beta-mercury sulfide, lattice parameters set to CdS values
functional: GGA-PBEsol
remark: doubtful
shear modulus (Hill average): 13.58 GPa
Young's modulus (Hill average): 38.22 GPa
elastic constant C11: 77.12 GPa
elastic constant C12: 63.72 GPa
elastic constant C44: 21.72 GPa
Poisson's ratio (Hill average): 0.407
expt.: unstrained HgS (cubic, F-43m): C44 26.4 GPa; unstrained HgS (β, F-43m): C11 81.3 GPa (300 K), C12 62.2 GPa (300 K)

YScN2 (space group I41/amd, tetragonal)
functional: GGA-PBE
shear modulus (Hill average): 119.2 GPa
Young's modulus (Hill average): 291.4 GPa
elastic constant C11: 334.8 GPa
elastic constant C12: 88.17 GPa
elastic constant C13: 93.71 GPa
elastic constant C33: 352.8 GPa

HgZnS2 (space group P3m1)
functional: MACE-MPA-0+D3(BJ) (machine-learned potential)
shear modulus (Hill average): 20.74 GPa
Young's modulus (Hill average): 56.42 GPa
elastic constant C11: 90.74 GPa
elastic constant C12: 54.55 GPa
elastic constant C13: 47.66 GPa
elastic constant C33: 128.9 GPa

fluorite-type PtIn2
functional: PET-OMAD-S (machine-learned potential)
shear modulus (Hill average): 26.67 GPa
Young's modulus (Hill average): 73.39 GPa
elastic constant C11: 131.5 GPa
elastic constant C12: 82.12 GPa
elastic constant C44: 28.08 GPa

TiNbVN3 (space group C2/m, monoclinic)
functional: MACE-MPA-0 (machine-learned potential)
shear modulus (Hill average): 114.0 GPa
Young's modulus (Hill average): 297.9 GPa
highest zone-centre vibration of the computed cell: 563.2 cm⁻¹
energy relative to the Imm2 order: 16.45 meV/atom
Poisson's ratio (Hill average): 0.306
longitudinal speed of sound in a polycrystal: 7.819 km/s

In2PAs (space group R3m, rhombohedral)
functional: GGA-PBE
remark: doubtful
shear modulus (Hill average): 27.08 GPa
Young's modulus (Hill average): 69.51 GPa
elastic constant C11: 94.56 GPa
elastic constant C12: 36.96 GPa
elastic constant C13: 28.78 GPa
elastic constant C33: 103.3 GPa

CuAu-I-type Ga2AsSb
functional: PET-OMat-S (machine-learned potential)
shear modulus (Hill average): 32.84 GPa
Young's modulus (Hill average): 81.19 GPa
elastic constant C11: 100.2 GPa
elastic constant C12: 18.50 GPa
elastic constant C13: 35.87 GPa
elastic constant C33: 81.13 GPa

Ga4AlSb5 (space group R3m, rhombohedral)
functional: PET-MAD-S 1.6 (machine-learned potential)
shear modulus (Hill average): 27.84 GPa
Young's modulus (Hill average): 70.28 GPa
elastic constant C11: 91.63 GPa
elastic constant C12: 30.54 GPa
elastic constant C13: 25.14 GPa
elastic constant C33: 98.06 GPa

4H-copper (space group P63/mmc, hexagonal)
functional: SevenNet-l3i5 (machine-learned potential)
shear modulus (Hill average): 42.92 GPa
Young's modulus (Hill average): 118.1 GPa
elastic constant C11: 216.0 GPa
elastic constant C12: 140.7 GPa
elastic constant C13: 114.9 GPa
elastic constant C33: 246.0 GPa
expt.: Cu (Fm-3m): shear modulus 46 GPa (99.90% pure), Young's modulus 120 GPa (293 K, soft)

Ba2RuNbO6 (space group Fm-3m, cubic)
functional: MACE-MPA-0 (machine-learned potential)
shear modulus (Hill average): 65.95 GPa
Young's modulus (Hill average): 173.5 GPa
Poisson's ratio (Hill average): 0.316
longitudinal speed of sound in a polycrystal: 6.014 km/s
transverse speed of sound in a polycrystal: 3.121 km/s
elastic Debye temperature: 433.1 K

CdSe (space group Fm-3m)
functional: PET-MAD-S 1.6 (machine-learned potential)
shear modulus (Hill average): 30.31 GPa
Young's modulus (Hill average): 78.44 GPa
energy relative to the P3221 structure: 17.53 meV/atom
expt.: CdSe (P63mc): shear modulus 15 GPa (polycrystal, 298 K), Young's modulus 50 GPa

W3MoO8 (space group P-6m2)
functional: rVV10
shear modulus (Hill average): 59.36 GPa
Young's modulus (Hill average): 150.9 GPa
elastic constant C11: 490.8 GPa
elastic constant C12: 167.5 GPa
elastic constant C13: 14.46 GPa

SnPb5Si2 (space group P3m1, trigonal)
functional: PET-OMat-S (machine-learned potential)
shear modulus (Hill average): 10.07 GPa
Young's modulus (Hill average): 27.41 GPa
elastic constant C11: 43.77 GPa
elastic constant C12: 25.78 GPa
elastic constant C13: 26.43 GPa
elastic constant C33: 53.04 GPa

Ga2GeSiO7 (space group Cm)
functional: SevenNet-0 (machine-learned potential)
shear modulus (Hill average): 53.37 GPa
Young's modulus (Hill average): 140.5 GPa
Poisson's ratio (Hill average): 0.316
longitudinal speed of sound in a polycrystal: 6.552 km/s
transverse speed of sound in a polycrystal: 3.400 km/s
elastic Debye temperature: 501.7 K

LiCuZr4S8 (space group F-43m)
functional: SevenNet-l3i5 (machine-learned potential)
shear modulus (Hill average): 18.68 GPa
Young's modulus (Hill average): 51.72 GPa
elastic constant C11: 94.62 GPa
elastic constant C12: 64.37 GPa
elastic constant C44: 21.52 GPa

alpha-tin monoxide
functional: rVV10
shear modulus (Hill average): 22.22 GPa
Young's modulus (Hill average): 56.11 GPa
elastic constant C11: 89.74 GPa
elastic constant C12: 80.42 GPa
elastic constant C13: 16.39 GPa
elastic constant C33: 33.25 GPa